Calculated properties

gallium monoarsenide, O dopant on an As site complexed with an interstitial H atom (O_As–Hᵢ), charge state 0
functional: DFT (r2SCAN)
remark: such values missed their lab check, which had only other elements; one k-point can split like atoms by about 0.3 eV
mean initial-state Ga 2p binding energy shift of 2 atoms at 2.2 Å from the defect centre, relative to the pristine crystal: 0.52 eV
Ga 2p XPS binding energy shift from the pristine host (initial-state approximation, one atom 2.3 Å away from the defect center): 0.51 eV
Ga 2p XPS binding energy shift from the pristine host (initial-state approximation, one atom 2.6 Å away from the defect center): -0.96 eV
Ga 2p XPS binding energy shift from the pristine host (initial-state approximation, one atom 6.2 Å away from the defect center): -0.13 eV

beta-gallium sesquioxide (C2/m, monoclinic), Ga self-interstitial (Gaᵢ), charge state +1
functional: DFT (r2SCAN)
remark: such values missed their lab check, which had only other elements
Ga 2p XPS binding energy shift from the pristine host (initial-state approximation, one atom 0.0 Å away from the defect center): 0.36 eV
Ga 2p XPS binding energy shift from the pristine host (initial-state approximation, one atom 2.3 Å away from the defect center): 0.36 eV
Ga 2p XPS binding energy shift from the pristine host (initial-state approximation, one atom 2.7 Å away from the defect center): 0.66 eV
mean initial-state Ga 2p binding energy shift of 2 atoms at 2.9 Å from the defect centre, relative to the pristine crystal: 0.33 eV
mean initial-state Ga 2p binding energy shift of 2 atoms at 3.4 Å from the defect centre, relative to the pristine crystal: 0.40 eV
Ga 2p XPS binding energy shift from the pristine host (initial-state approximation, one atom 3.5 Å away from the defect center): 0.38 eV